Compound, Space group, Case, Functional, Remark, Result
Pd6BBi2, Fm-3m, "(111) surface, 4.8 Å film", vdW-DF2, doubtful, density of states within about 0.2 eV of the Fermi level 0.661 states/eV per atom
Sc3AgAl3Ge2, P-62m, -, r2SCAN meta-GGA, -, density of states within about 0.2 eV of the Fermi level 0.517 states/eV per atom
IrCo2Pt, P4/nmm, -, MS-PBEl, -, density of states within about 0.2 eV of the Fermi level 1.103 states/eV per atom; spin polarisation near the Fermi level -2.91 %; largest spin moment on one atom 1.924 μB
YZr2Ga(010), Cmcm, 10.3 Å thin film, rMS-RPBEl, -, density of states within about 0.2 eV of the Fermi level 1.177 states/eV per atom
MgSc5Pt4, P4/mmm, -, mBEEF, doubtful, density of states within about 0.2 eV of the Fermi level 0.592 states/eV per atom
Ca2Pd2Ga(100), C2/c, 9.5 Å thin film, DFT (PBEsol), -, density of states within about 0.2 eV of the Fermi level 0.487 states/eV per atom
BaPt3(11-20), R-3m, 9.1 Å thin film, r2SCAN+SOC, -, density of states within about 0.2 eV of the Fermi level 0.772 states/eV per atom
Zr5Mo, P4/mmm, -, r2SCAN meta-GGA, -, density of states within about 0.2 eV of the Fermi level 1.497 states/eV per atom
Pt3Ag(11-20), R-3m, 6.9 Å thin film, r2SCAN meta-GGA, -, density of states within about 0.2 eV of the Fermi level 1.118 states/eV per atom
Ba2IrNiZn6, R-3m, -, r2SCAN+rVV10, -, density of states within about 0.2 eV of the Fermi level 0.298 states/eV per atom
HfTiNi2(010), P2_1/m, 4.0 Å thin film, r2SCAN+rVV10, -, density of states within about 0.2 eV of the Fermi level 0.947 states/eV per atom
LaScNi2Ga2(11-20), P-3m1, 8.5 Å thin film, DFT-LDA, -, density of states within about 0.2 eV of the Fermi level 0.963 states/eV per atom
WOF3, Cmcm, "sheet, 1 layer", r2SCAN+SOC, -, density of states within about 0.2 eV of the Fermi level 0.619 states/eV per atom
SrScP(100), P4/nmm, 10.4 Å thin film, r2SCAN+SOC, -, density of states within about 0.2 eV of the Fermi level 0.764 states/eV per atom
Co8Sn(100), I4/mmm, 11.3 Å thin film, r2SCAN+rVV10, -, density of states within about 0.2 eV of the Fermi level 0.680 states/eV per atom; spin polarisation near the Fermi level -52.10 %; largest spin moment on one atom 2.089 μB
La3GeS2(001), Immm, 18.8 Å thin film, HSE06 hybrid DFT, -, density of states within about 0.2 eV of the Fermi level 0.300 states/eV per atom